PBE0+SOC predicts that In4SiCS2 in I-42m has a Voigt–Reuss–Hill shear modulus of 33.54 GPa, an E$_{VRH}$ of 86.85 GPa, an ω$_{max}$(Γ) of the simulation cell of 585.9 cm^-1, a mixing enthalpy with respect to P$\bar{4}$m2 In$_{2}$CS and P$\bar{4}$m2 In$_{2}$SiS of -1.568 meV per atom, a Voigt-Reuss-Hill Poisson ratio ν$_{VRH}$ of 0.295 and a polycrystalline longitudinal elastic wave velocity v$_{l}$ of 4.827 km/s. r2SCAN meta-GGA predicts that SrPbCa$_{2}$Zn$_{2}$S$_{6}$ in Amm2, No. 38 has a strong-absorption onset (α = 10 μm⁻¹) of 3.568 eV, a 589 nm reflectivity of 20.02 %, a n(589 nm) of 2.619, an optical extinction coefficient at a wavelength of 589 nm of 0.000, a n(193 nm) of 1.780 and an optical extinction coefficient at a wavelength of 193 nm of 1.769. r2SCAN meta-GGA predicts that TlInAl$_{2}$Po$_{4}$ in I422, No. 97 (remark: doubtful: the gap is so narrow that the bands may be inverted) has a m$_{e}$* of 0.31 m0. DFT (PBEsol) gives the (110) surface of DyPtSb in F-43m (4.6 Å film) a mean NN distance of 2.677 Å, a vertical distance between the film's topmost and bottommost nuclei of 2.465 Å and a shortest interatomic contact of 2.658 Å. DD-PBE0 gives RbMgBi in P4/nmm, No. 129 a calculated maximum gap around the Fermi energy of 0.885 eV and a calculated HOMO-LUMO gap of 0.885 eV. vdW-DF2 gives Y$_{2}$TaNbN$_{4}$O$_{2}$ in C2, No. 5 a hole eff. mass (directional harmonic avg.) of 1.695 m0. r²SCAN+D3(BJ) predicts that Cd5Hg3O8 in P1 has a mixing enthalpy with respect to Pnma HgO and Pnma CdO of 20.39 meV per atom. sX-LDA gives the (10-10) surface of Sr2NH in R-3m (5.4 Å film) a calculated bandgap energy of 0.29 eV. r2SCAN meta-GGA predicts that a neutral vacant P site (Va$_{P}$) in BaHfP$_{2}$ in R$\bar{3}$m, No. 166 (supercell size: 28 atoms) has a mean outward relaxation of the nearest neighbours around the defect of 0.296 Å and a largest displacement of a host atom of 0.303 Å. r2SCAN meta-GGA predicts that the (001) surface of Sc6Ru5Ag in Immm (6.7 Å film) has a vacuum work function of 4.22 eV. HSE03 gives Zr$_{5}$ZnSn$_{3}$ in P6$_{3}$/mcm, No. 193 a N(E) within ~0.4 eV of E$_{F}$ of 0.631 states/eV per atom. PET-OMat-S (machine-learned potential) predicts that an Al atom occupying a Zn lattice site (Al$_{Zn}$) (site 1 of 3) in Mg$_{3}$La$_{2}$Zn$_{3}$ in R3m, No. 160 (sublattice concentration 1/12) has a substitutional energy of 0.17 eV. AM05 gives TiMoN in P4/nmm, No. 129 a N(E) within ~0.4 eV of E$_{F}$ of 0.561 states/eV per atom. optB86b-vdW gives Ti6ZnTe2 in P-62m (remark: doubtful: it includes the strain energy of another functional's geometry) an E$_{f}$ of -0.38 eV/atom. PBEsol+D3(BJ) gives the neutral Ga self-interstitial (Ga$_{i}$) in In$_{7}$GaSe$_{6}$S$_{2}$ in P1, No. 1 (32-atom supercell, referenced to the pure elements) (remark: doubtful: it includes the strain energy of another functional's geometry) an E$_{f}$ of 0.88 eV. HSE06+D3(BJ) gives a neutral vacant C site (Va$_{C}$) in ZnC in P$\bar{3}$m1, No. 164 (36-atom host supercell, C-rich regime) (remark: doubtful: it includes the strain energy of another functional's geometry) an E$_{f}$ of 6.88 eV.